DFT results

compound; space group; method; result
La2ZnN2; No. 139; r2SCAN; "plasma frequency 4.20 eV; rms Fermi velocity 5.92 ×10⁵ m/s; resistivity times mean free path 17.7 ×10⁻¹⁶ Ω m²; lowest plasma frequency 3.53 eV; highest plasma frequency 5.29 eV; resistivity times mean free path along best axis 12.6 ×10⁻¹⁶ Ω m²"
Ca3NiCu2Al6; R-3m; r2SCAN; "plasma frequency 4.28 eV; rms Fermi velocity 6.27 ×10⁵ m/s; resistivity times mean free path 17.8 ×10⁻¹⁶ Ω m²; lowest plasma frequency 3.68 eV; highest plasma frequency 4.55 eV; resistivity times mean free path along best axis 16.3 ×10⁻¹⁶ Ω m²"
MoFe4Ru; No. 216; r2SCAN; "plasma frequency 2.93 eV; rms Fermi velocity 2.01 ×10⁵ m/s; resistivity times mean free path 15.1 ×10⁻¹⁶ Ω m²; spin polarisation of current 60 %"
Ni3AlGe; No. 2; r2SCAN; "plasma frequency 3.71 eV; rms Fermi velocity 4.43 ×10⁵ m/s; resistivity times mean free path 17.1 ×10⁻¹⁶ Ω m²; lowest plasma frequency 2.85 eV; highest plasma frequency 4.30 eV; resistivity times mean free path along best axis 13.7 ×10⁻¹⁶ Ω m²"
Ti5Si2Te2; No. 64; r2SCAN; "plasma frequency 1.27 eV; rms Fermi velocity 1.67 ×10⁵ m/s; resistivity times mean free path 56.7 ×10⁻¹⁶ Ω m²; lowest plasma frequency 1.13 eV; highest plasma frequency 1.43 eV; resistivity times mean free path along best axis 47.6 ×10⁻¹⁶ Ω m²"
La3Ir2Ge4; No. 12; r2SCAN; "plasma frequency 2.71 eV; rms Fermi velocity 3.92 ×10⁵ m/s; resistivity times mean free path 28.3 ×10⁻¹⁶ Ω m²; lowest plasma frequency 2.10 eV; highest plasma frequency 3.01 eV; resistivity times mean free path along best axis 24.2 ×10⁻¹⁶ Ω m²"
Pt3Se2; R32; r2SCAN; "plasma frequency 3.47 eV; rms Fermi velocity 4.42 ×10⁵ m/s; resistivity times mean free path 20.4 ×10⁻¹⁶ Ω m²; lowest plasma frequency 3.29 eV; highest plasma frequency 3.81 eV; resistivity times mean free path along best axis 17.3 ×10⁻¹⁶ Ω m²"
Sr2NiGa7; P-4m2; r2SCAN; "plasma frequency 4.82 eV; rms Fermi velocity 7.28 ×10⁵ m/s; resistivity times mean free path 16.3 ×10⁻¹⁶ Ω m²; lowest plasma frequency 3.29 eV; highest plasma frequency 5.42 eV; resistivity times mean free path along best axis 13.1 ×10⁻¹⁶ Ω m²"
Ca2Ir2In3; No. 12; r2SCAN; "plasma frequency 3.60 eV; rms Fermi velocity 4.97 ×10⁵ m/s; resistivity times mean free path 20.2 ×10⁻¹⁶ Ω m²; lowest plasma frequency 2.61 eV; highest plasma frequency 4.42 eV; resistivity times mean free path along best axis 14.4 ×10⁻¹⁶ Ω m²"
Zr2V3Fe; No. 166; r2SCAN; "plasma frequency 3.47 eV; rms Fermi velocity 3.13 ×10⁵ m/s; resistivity times mean free path 14.2 ×10⁻¹⁶ Ω m²; lowest plasma frequency 3.38 eV; highest plasma frequency 3.64 eV; resistivity times mean free path along best axis 12.9 ×10⁻¹⁶ Ω m²"
Cr2Pd9Zn; P4/mmm; r2SCAN; "plasma frequency 3.49 eV; rms Fermi velocity 2.43 ×10⁵ m/s; resistivity times mean free path 11.6 ×10⁻¹⁶ Ω m²; lowest plasma frequency 2.85 eV; highest plasma frequency 3.76 eV; resistivity times mean free path along best axis 10.3 ×10⁻¹⁶ Ω m²"
Ca4Ag2N; No. 141; r2SCAN; "plasma frequency 3.17 eV; rms Fermi velocity 3.92 ×10⁵ m/s; resistivity times mean free path 22.8 ×10⁻¹⁶ Ω m²; lowest plasma frequency 2.44 eV; highest plasma frequency 3.47 eV; resistivity times mean free path along best axis 18.9 ×10⁻¹⁶ Ω m²"